First-principles data

orthorhombic La₃Ga₅ [Cmcm] / r2SCAN meta-GGA / mean Bader basin volume (La): 24.7 Å³ / mean Bader basin volume (Ga): 25.1 Å³
orthorhombic MoP [Pnma] / r2SCAN meta-GGA / mean Bader basin volume (Mo): 13.4 Å³ / mean Bader basin volume (P): 15.7 Å³